Simulation summary

## Zr₂CN₄ (space group P3̄m1, no. 164)
r2SCAN+rVV10 results
lowest optical phonon frequency at Γ: 149 1/cm
highest phonon frequency at Γ with the non-analytical term correction: 2233 1/cm

## Ta₃Pb₂TlO₁₀ (space group Pmm2, no. 25)
r²SCAN results
mean atomic volume: 15.0 Å3/atom

## NbYB₄ (space group P6/mmm, no. 191)
phonons alone in PBEsol, at 300 K results
electron mean free path λ (300 K): 25.6 nm

## AlGaNi (space group F4̄3m, no. 216)
r²SCAN results
net spin moment: 0.00 μB/atom

## Hg₃AsSe₄Br (space group P6₃mc, no. 186)
r2SCAN+rVV10, averaged at 300 K results
average hole effective mass: 1.65 m0

## SnLaSb₂ (space group C222₁, no. 20)
r2SCAN+rVV10 results
mean atomic volume: 29.7 Å3/atom

## cubic GeTe (space group Fm-3m)
HSE06 results
theoretical minimum vertical gap between the valence and conduction bands: 0.39 eV

## OsTaGe (space group F4̄3m, no. 216)
r²SCAN results
mean atomic volume: 18.0 Å3/atom

## Be₂NbB₂ (space group I4/mmm, no. 139)
derived from VASP (r2SCAN) and from harmonic phonons (PBEsol) results
PBEsol harmonic phonon heat capacity per unit volume at 298 K: 3.05 MJ/(m³·K)

## HgKr₃ (space group P6₃/mmc, no. 194)
r2SCAN+rVV10 results
net spin moment: 0.00 μB/atom

## MgLi₂Na₂P₂ (space group R3̄m, no. 166)
r2SCAN+rVV10 results
volumetric mass density: 1.97 g/cc
cohesive energy: 2.69 eV per atom

## MgAl2Si2 (space group P-3m1)
PBEsol results
300 K nanowire resistivity for a square cross section 8 nm on a side: 82.1 μΩ-cm

## BiSbS₃ (space group R3m, no. 160)
HSE06 results
theoretical minimum vertical gap between the valence and conduction bands: 1.25 eV

## GaNaBr₄ (space group I4₁/a, no. 88)
r2SCAN, of the electrons alone, at long wavelengths results
birefringence magnitude: 0.029
refraction index: 1.798

## α-Si3N4 (space group P31c)
r²SCAN results
net spin moment: 0.00 μB/atom

## GaAsCl (space group P3̄m1, no. 164)
r2SCAN+rVV10 results
volumetric mass density: 3.84 g/cc
energy relative to competing phases: 55 meV per atom
cohesive energy: 3.22 eV per atom